Computed values

When the recoil ejection of SiCl2 from the surface of initially bare Si(100), with buckled dimers (p(2×2)), then modified (added Cl: 8.5 per nm²) (kick along the outward normal to the group SiCl2 as a whole, which has 2 Si-Si bonds to the surface and whose Si lies 3.57 Å below the highest atom, 1.18 nm² cell at 0 K, one trajectory after a recoil of 6.226 eV) is calculated with r2SCAN molecular dynamics, the potential energy change at 15.65 fs is 0.84 eV, the potential energy change at 32.38 fs is 2.08 eV, the potential energy change at 56.02 fs is 3.68 eV, the potential energy change at 91.79 fs is 5.17 eV, the potential energy change at 203.08 fs is 4.80 eV and the potential energy change at 310.4 fs is 4.70 eV.